| Compound | Symmetry | System | Theory | Remark | Result | measured |
|---|---|---|---|---|---|---|
| NiAg | R-3m | - | SevenNet-l3i5 (machine-learned potential) | - | second-order elastic constant C44 38.83 GPa; ν_VRH 0.351; longitudinal wave velocity of the polycrystalline aggregate 4.505 km s⁻¹; transverse acoustic velocity v_T in polycrystalline form 2.156 km s⁻¹; Debye temperature (elastic) 294.8 K | - |
| rubidium fluoride (RbF) | Fm-3m | -1% uniaxial strain along [110] | hybrid DFT (HSE06) | - | computed band gap 8.07 eV | unstrained RbF (Fm-3m): band gap = 10.4 eV |
| HfSnSi2O8 | I-4m2 | +1.5% shear strain between [100] and [001] | DFT (PBE) | - | average distance from each atom to its closest neighbor 1.721 Å; minimum distance from Sn to its nearest neighbors 2.124 Å; maximum first-shell Sn–neighbour separation r_max 2.326 Å | - |
| rutile WO2 | P42/mnm | +1.5% biaxial strain in the (001) plane | DFT-LDA | - | out-of-plane strain normal to (001) -0.875 % | - |
| Sn2Ge5Pb | R3m | - | DFT-LDA | - | heat of formation 0.13 eV atom⁻¹ | - |
| Al3As2Sb | Imm2 | - | rev-vdW-DF2 | without LO-TO splitting | highest Γ-point phonon frequency 345 1/cm | - |
| Ni7Si4 | P-6m2 | - | MACE-MPA-0 (machine-learned potential) | - | bulk modulus 180 GPa | - |
| HfZrTi2O8 | Amm2 | - | DFT (PBEsol) | doubtful | harmonic mean of the directional hole effective masses 1.154 m0 | - |
| Pd3Nb2Se8 | Pbam | - | BLYP | - | computed band gap 0.58 eV | - |
| MnIrAl2 | P4/mmm | - | rVV10 | - | D(E) averaged from about 0.2 eV below to about 0.2 eV above E_F 0.517 states/eV per atom; mean Fermi velocity ⟨v_F⟩ 4.336 10⁵ m/s; spin polarization near the Fermi level -66.52 %; largest atomic spin magnetic moment 1.553 μ_B | - |
| ScCu3Se3 | R-3 | at 15 GPa | DFT (r2SCAN) | - | computed smallest valence-to-conduction band gap at the same k-point 1.117 eV | - |
| Al6AsSb5 | Cm | - | DFT (PBEsol) | - | conduction-band effective mass 0.12 m0 | - |
| Hg4ZnSe5 | R3m | +1% biaxial strain in the (0001) plane | LAK | - | E(ε) − E(0) 1.438 meV atom⁻¹; average in-plane stress (σ_xx + σ_yy)/2 (tensile > 0) 0.776 GPa | - |
| LuAlZr2O7 | Imma | - | MACE-MPA-0 (machine-learned potential) | without LO-TO splitting | highest Γ-point phonon frequency 858 1/cm | - |
| HfVCSi | R3m | - | DFT (PBEsol) | - | D(E) averaged from about 0.2 eV below to about 0.2 eV above E_F 0.698 states/eV per atom; mean Fermi velocity ⟨v_F⟩ 2.847 10⁵ m/s; spin polarization near the Fermi level 0.20 %; largest atomic spin magnetic moment 0.260 μ_B | - |
| InAlP2 | R3m | on the lattice of GaAlP2 | DFT (r2SCAN) | - | harmonic mean of the directional hole effective masses 0.313 m0 | - |